Computed values

Task: estimate the DFT-r2SCAN result for trigonal Al₄V₈C₃N (space group P3̄m1).
Answer: electrons per atom (filled shells, N 2p) 4.1 and band centre from the Fermi level (filled shells, N 2p) -6.62 eV